the asymmetric 48.9° grain boundary (1 -4 0)/(-10 -2 7) (Σ51) in CsCl-type RhAl was studied in r2SCAN, where its excess volume per area, ΔV/A equals 0.54 Å, its minimum Al-Al distance equals 2.59 Å, its smallest distance between an aluminum atom and any rhodium atom equals 2.28 Å and its minimum Rh-Rh distance equals 2.70 Å.
The etch step (*O)3Si(CH3) + F(g) → (*O)3Si(CH2•) + HF(g) (F• taking H) on hydroxylated (101) surface of α-cristobalite SiO2 with 4.9 single silanol groups nm⁻² (1.63 nm² supercell) was studied in HSE06-D3(BJ)//r2SCAN+rVV10 (remark: this method missed its lab check on barriers; no saddle was found; semilocal DFT tends to lower or remove radicals' barriers), where its effective activation energy E_a,eff (largest uphill climb from any state to a later one, desorption included) equals 0.57 eV.
a 2-atom W cluster on Ru(0001), with a quarter layer of O in hcp hollows (2×2) (lowest form found, including any reaction with the surface) was studied in r2SCAN+rVV10 (remark: it reacts with the surface, and a lower structure may well be missing; the slab's magnetism may be an artefact), where its d_min(W-W) in the cluster equals 3.10 Å, its d_min(O_surf) equals 1.78 Å, its total Bader charge of the cluster equals 3.25 e, its Hirshfeld-partitioned net spin moment on the supported cluster equals 0.0 Bohr magnetons and its adhesion energy relative to the free cluster frozen in its supported geometry (positive = bound) equals 15.61 eV.
A C atom (in C7H12HfNO; bonded to 3 H and N; one of 2 alike) of the adsorbed product of the step O-Hf(C5H5)(NMe2)2* + H2O → O-Hf(C5H5)(NMe2)(OH)* + HNMe2 (earlier: HfCp(NMe2)3 binds at O-H and loses NMe2 as HNMe2) on hydroxylated (-111) surface of monoclinic HfO2 with 2.3 terminal and 2.3 bridging OH groups per nm² (θ = 0.76 nm⁻²) was studied in PBEsol ΔSCF on r2SCAN+rVV10 geometries (remark: its lab check passed, but had no case like this; the product may have lower forms), where its C 1s XPS peak position on a binding-energy scale zeroed at the adsorbate-free surface's vacuum level and calibrated with one measured line equals 290.10 eV.
Within LAK on r2SCAN geometries, an O atom (bonded to 3 In; 3.80 Å from the defect) at an O vacancy holding two H (charge +2; as one H on metal and a hydroxyl; the missing O was bonded to 1 In, 1 Ga and 1 Zn; nearest metals Zn at 1.9 Å, In at 2.1 Å, Ga at 2.7 Å, Zn at 3.4 Å and Zn at 3.4 Å) in amorphous InGaZnO4 of low density (5.53 g/cm³) (remark: such values missed their lab check; a learned potential made the glass) is found to have a C_Q(¹⁷O) of 3.91 MHz.
The reaction Si-H* + Ru(C6H6)(chd) → Si-Ru(C6H6)(chd·H)* (Ru(C6H6)(chd) = (benzene)(1,3-cyclohexadiene)ruthenium) on Si(100)-(2×1):H with one H per dimer atom (surface cell area 1.18 nm²) was studied in optB88-vdW//r2SCAN+rVV10 (remark: not checked against measurements), where its reaction energy before product desorption, relative to the separated reactants equals -0.75 eV.
the reaction 1/2 [RhCl3]2(g) + 3/2 HCHO(g) → Rh(s) + 3/2 CO(g) + 3 HCl(g) was studied in ωB97M-V with measured sublimation enthalpies (remark: this method missed its lab check), where its ΔH_rxn(298 K) equals -2.56 eV.
the aqueous etch step in which water breaks the Ge-H bond of SiGe (modeled as the cluster Ge(SiH3)F2-H) (microsolvated by 3 additional waters, in pure water, direct adduct-free channel, not the lowest channel located) was studied in DLPNO-CCSD(T)/CBS//B3LYP-D4 plus ωB97M-V/SMD solvation (remark: this method missed its lab check; ωB97M-V's barriers for Ge and SiGe are far above those from measured etch rates), where its activation free energy at 25 °C (largest rise from the reactants or any earlier minimum) equals 142.5 kJ/mol.
Within PBEsol ΔSCF on r2SCAN+rVV10 geometries, a Si atom (in C3H9Si; bonded to 3 C, and to O of the surface) of the adsorbed product of the step SiMe3(NMe2) → SiMe3* + NMe2* on 0.5 ML O(3-fold hollow)/Mo(110)-(2×1) (θ = 0.89 nm⁻²) (remark: its lab check passed, but had no case like this; the product may have lower forms) is found to have a Si 2p3/2 core-level binding energy relative to E_F (calibrated against one experimental peak) of 100.97 eV.
Within ωB97M-V/SMD//B3LYP-D4 with no outer waters, the monoanion [MoOCl(OH)3(H2O)]⁻ in water solution (spin-1/2, in a distorted octahedral environment) is found to have a HOMO eigenvalue of -8.538 eV, an orbital energy of the possibly diffuse LUMO of 0.325 eV, a solvation free energy (continuum model) of -283.3 kJ/mol and a molecular dipole moment referenced to the center of mass of 6.07 D.
the dipolar dissociation (DD) of an isolated SiCl2(NiPr2) molecule by electron impact to give SiCl2⁻ and isomerized NiPr2⁺ was studied in B2GP-PLYP-D3(BJ)//ωB97X-D3(BJ) (remark: not checked against measurements), where its 0 K thermochemical limit for the reaction equals 6.15 eV.
Within HSE06, an O vacancy near an interface of the Hf0.5Zr0.5O2/SiO2/Si(001) stack (2.8 Å into the amorphous Hf0.5Zr0.5O2 from interface 3, the second interface of SiO2 with Hf0.5Zr0.5O2, at a site bonded to 1 Hf + 3 Zr) (remark: one site in one model) is found to have a total spin magnetic moment (q = 0) of 0.00 Bohr magnetons and a minimum cross-vacancy Hf-Zr distance, q = 0 of 3.25 Å.
the reaction H2* → 2 H* on Ir(111) precovered with 6.8 I per nm² (1.03 nm² cell) was studied in harmonic transition-state theory on r2SCAN+rVV10//rev-vdW-DF2 (remark: the same calculation in rev-vdW-DF2 missed its lab check on clean surfaces' barriers; getting through the layer probably has a higher barrier; no saddle was found on the path), where its base-10 logarithm of the per-site reverse rate constant in s⁻¹ at 300 °C and unit coverages equals 11.8 and its log10 of the unblocked reaction probability per gas-surface encounter at 300 °C (no blocking by the layer) equals -1.9.
F-43m InAs with [Se_As] = 1.1×10²¹ cm⁻³ (6.25% of As sites) (periodic doping, neutral charge state, lattice vectors held at pristine r2SCAN+rVV10 values, SOC off) was studied in TASK on r2SCAN geometries (remark: not checked against measurements), where its valence-band shift ΔE_v relative to the undoped crystal, aligned at the host cores equals -0.130 eV, its band-unfolding weight of the VBM state equals 97 %, its Se character of the VBM equals 2.8 %, its CBM shift upon doping, with host-core alignment equals -0.154 eV, its unfolded spectral weight of the conduction band minimum equals 99 % and its atom-projected weight of Se at the conduction band edge E_C equals 2.5 %.
Within ωB97M-V//ωB97X-D3(BJ), the product complex of the gas-phase ligand exchange GaF3 + Al(CH3)2Cl → GaClF2 + Al(CH3)2F (singlet) (remark: not checked against measurements) is found to have a H(298 K) − ΣH(free reactants, 298 K) of -238.1 kJ/mol.
The reaction CH3* + H* → CH4(g) (recombinative desorption) at two bonded surface atoms (Si-CH3 and Ge-H) on otherwise H-terminated Si(110) (1.25 nm² supercell) was studied in transition-state theory on r2SCAN+rVV10 (remark: this method missed its lab check on barriers; a higher saddle may lie on the way), where its log10 k (k in s⁻¹) at 400 °C equals -6.0, its log10 k (k in s⁻¹) at 600 °C equals -1.5, its log10 k (k in s⁻¹) at 800 °C equals 1.3 and its log10 k (k in s⁻¹) at 1000 °C equals 3.2.
Within RPBE, the Si adatom on the Si-terminated (211) surface of CuAl2-type Ta2Si (outermost atoms shifted to the lowest-energy configuration found without enlarging the as-cut cell) (remark: the same calculation in r2SCAN missed its lab check on pure metals' adatoms; this form of the face wouldn't be stable in equilibrium) is found to have a migration energy barrier in the [-111] direction of 0.95 eV.
gaseous Mo(O)EtCl (name: chloro(ethyl)oxomolybdenum) was studied in B2GP-PLYP-D3(BJ)//ωB97X-D3(BJ) (remark: not checked against measurements; a ground state's spin is unsure), where its vertical IE equals 7.53 eV, its adiabatic IP equals 7.40 eV, its vertical electron affinity equals 0.44 eV and its adiabatic electron affinity (rearranged anion) equals 2.38 eV.
Within r2SCAN, an In atom (bonded to 5 O at 2.02 to 2.24 Å) in amorphous indium gallium zinc oxide with an atomic ratio of In:Ga:Zn = 3:1:2 (pristine, quenched model 4) (remark: such values missed their lab check, which had only other elements; a learned potential made the glass) is found to have a ¹¹⁵In quadrupole coupling C_Q (eQV_zz/h) of -106 MHz and an EFG asymmetry parameter η of 0.33.
Within HSE06, As on Al's site in α-Al2O3 (R-3c) (charge +1, spin 1/2, about C3 symmetry, nucleus: As with 6 O at 1.93 to 2.00 Å, part of the defect and with the most spin) (remark: this charge is never the stable one; the isotropic part lacks core polarization; in a test radical the isotropic part was over 25% off the all-electron value) is found to have a ⁷⁵As isotropic hyperfine coupling constant a_iso of 8401 MHz and a b(⁷⁵As) (anisotropic hf term, A∥ = a + 2b) of 2.82 MHz.
The reaction [C6H5S]* + Hf(NMe2)4 → NMe2* + [C6H5S]Hf(NMe2)3 (Hf(NMe2)4 = tetrakis(dimethylamido)hafnium) at a full inhibitor layer of benzenethiol (bound by PhSH → C6H5S* + ½ H2; 5.4 per nm²) on clean (111) facet of Cu (surface cell area 1.48 nm²) was studied in rev-vdW-DF2//r2SCAN+rVV10 (remark: not checked against measurements; a lower path may exist; an inhibitor lifts off the surface, over an unknown barrier; from a constrained structure, not a true saddle), where its transition-state energy relative to the separated reactants equals 10.15 eV and its energy barrier with respect to the adsorbed state equals 10.75 eV.
the reaction in which peracetic acid oxidizes the Si–Ge bond of the SiGe model cluster SiH(GeH3)(SiH3)–GeH3 in water (oxidation by a one-step mechanism, 1 mol dm⁻³ etchant, 3 explicit water molecules added) was studied in ωB97M-V/C-PCM//B3LYP-D4 (remark: this method missed its lab check; the change with temperature is unreliable; ωB97M-V's barriers for Ge and SiGe are far above those from measured etch rates), where its log10(k_Eyring/s⁻¹) per bond at 80 °C with 1 mol/L etchant equals -8.6.
A C atom (bonded to O and Ru, and to 3 W of the surface; one of 3 alike) of intact adsorbed tricarbonyl(2,3-dimethylbutadiene)ruthenium on bare W(110) (coverage 0.88 per nm²) was studied in PBEsol ΔSCF on r2SCAN+rVV10 geometries (remark: its lab check passed, but had no case like this; at best metastable, as a reacted form is lower), where its C 1s core-level binding energy relative to E_F (calibrated against one experimental peak) equals 285.01 eV.
the intermediate in the aqueous cleavage of the Si-Si bond of Si(SiH3)F2-SiH3 (a cluster model of silicon) by H3PO4 (3 further explicit waters, etchant at 1 mol/L, associative path; at this point: adduct) was studied in B3LYP-D4/C-PCM, where its Si-Si bond distance (bond to the leaving group) equals 2.351 Å, its d(Si–O) of the new bond equals 1.721 Å and its entering group–reaction centre–leaving group bond angle equals 117 degrees.
Be on Ga's site next to Cl on O's site in beta-Ga2O3 (C2/m) (charge 0, at a 4-fold site of Ga and a 3-fold site of O, Cs symmetry, local vibrational mode: the highest of 2) was studied in r2SCAN (remark: its lab check passed, but had no case like this), where its harmonic vibrational frequency equals 866 1/cm.
the gas-phase reaction La(NiPr2)3 → LaH(NiPr2)2 + iPrN=CMe2 was studied in ωB97M-V//PBE0-D3(BJ) (remark: not checked against measurements), where its reaction enthalpy ΔH_r at T = 298 K equals 182.9 kJ/mol, its free energy change ΔG for the reaction at 298 K, 1 bar equals 121 kJ/mol, its free energy change ΔG for the reaction at 500 K, 1 bar equals 75 kJ/mol and its free energy change ΔG for the reaction at 700 K, 1 bar equals 28 kJ/mol.
Within HSE06 + Boltzmann transport with a constant mean free path, SnNi2Zr2 (P4/mbm, tetragonal) (geometry optimized at the r²SCAN level) (remark: the same calculation in r2SCAN missed its lab check; the mean Hall coefficient's sign depends on the scattering that is assumed; so anisotropic that a polycrystal's value can lie far from the mean) is found to have a 295 K Hall concentration (unsigned, from the mean Hall coefficient) of 1.61 ×10²² cm⁻³.
Within HSE06-D3(BJ)//r2SCAN+rVV10, the etch step (*N)2(*NH)SiF + CH3F(g) → (*N)2SiF2 + *NH(CH3) (CH3F breaking the Si-N back bond (to *NH)) on (0001)-oriented β-Si3N4 capped with F and NH at respective areal densities of 6.0 and 6.0 per nm² (cell area 1.50 nm²) (remark: not checked against measurements) is found to have an adsorption energy of the pre-reaction complex (negative if exothermic) of -0.32 eV and an E_rxn (product minus isolated reactants) of 2.12 eV.
Within rev-vdW-DF2, Mo(C6H6)2 on Si-terminated tetragonal MoSi2(112) with 15.7 preadsorbed Si atoms/nm² (supercell area of 1.65 nm²) (remark: this method missed its lab check on clean surfaces; the search may have missed a lower arrangement of the layer; the layer is metastable) is found to have an E_ads (negative if bound) of -1.09 eV and a coverage-induced change in adsorption energy from the clean surface (positive if weaker) of -0.02 eV.
Within PBEsol, AlN in the flat-layer P6_3/mmc-type hexagonal structure (planarity imposed), with Mg on 16.7% and Hf on 16.7% of cation sites (fully relaxed Al32Mg8Hf8N48 supercell, one special quasi-random structure) (remark: not checked against measurements) is found to have a total energy difference with respect to the wurtzite phase of 62.8 meV per formula unit.
A free-standing 0.8 nm diameter [100] nanowire of WSi2 (I4/mmm) (12 atoms per repeat, as W4Si8, 300 K, current along the wire) was studied in r2SCAN (remark: not checked against measurements; very sensitive to the Fermi level), where its ballistic conductance G_b equals 2.43 G₀, its conductance per unit cross-section in the ballistic limit equals 0.376 ×10¹⁵ S/m², its ballistic G/A as a fraction of the bulk value equals 2.92 and its conductivity ratio σ/σ_bulk assuming equal, constant relaxation times equals 1.38.
scission of AlH2Br* into AlHBr* and H* on γ-TiAl(110) terminated by Al was studied in r2SCAN+rVV10//rev-vdW-DF2 (remark: the same calculation in rev-vdW-DF2 missed its lab check; the slab's lower magnetic state isn't used), where its E_TS relative to the gas-phase reactant equals -2.28 eV.